| crystal | case | functional | remark | initial-state ΔBE(O 1s) vs. the O mean in the defect-free film [eV] | O 1s binding energy shift in the initial-state approximation, relative to the same atom without the defect [eV] |
|---|---|---|---|---|---|
| amorphous InGaZnO4 (a-InGaZnO4) | O atom (bonded to 3 Ga; 3.00 Å from the defect) at an O vacancy holding two H (charge 0; as two H on metals; the missing O was bonded to 1 In and 2 Ga; nearest metals Ga at 2.0 Å, Ga at 2.0 Å, In at 2.4 Å, Zn at 2.9 Å and Zn at 3.0 Å) | r2SCAN | not checked against measurements; a learned potential made the glass; with the core hole its sign may differ | 0.16 | 0.08 |